Simulation summary

- La2CoAuC in P4/mmm: HSE06 DOS near EF (about ±0.2 eV) 0.407 states/eV per atom, G_VRH 41.28 GPa, Hill-averaged Young's modulus 108.9 GPa, C11 179.1 GPa, C12 55.04 GPa, C13 40.57 GPa
- C3GeSi in Imm2, at 2.5 GPa: GFN1-xTB (tight binding) DOS near EF (about ±0.2 eV) 0.064 states/eV per atom
- Ag3Cr in Pm-3m: PBEsol (remark: without LO-TO splitting) top zone-centre optical mode 197 1/cm
- Mg6Mo in Fm-3m: r2SCAN Poisson's ratio (Voigt–Reuss–Hill average) 0.314, longitudinal wave speed cL in a polycrystal 5.640 km s⁻¹, S-wave velocity of the polycrystalline material 2.939 km s⁻¹, Debye temperature from elastic constants 349.8 K
- As7BIn6 in R3m: GFN1-xTB (tight binding) average volume per atom 25.9 Å³/atom
- As2In7P5 in I-4m2: GFN1-xTB (tight binding) average volume per atom 27.0 Å³/atom
- BPd6Sc2 in Fm-3m: SevenNet-0 (machine-learned potential) longitudinal wave speed cL in a polycrystal 4.649 km s⁻¹, S-wave velocity of the polycrystalline material 1.861 km s⁻¹, Debye temperature from elastic constants 252.6 K
- F3NiO in C2/m: r2SCAN+rVV10 (remark: doubtful) net magnetization 0.40 μ_B/atom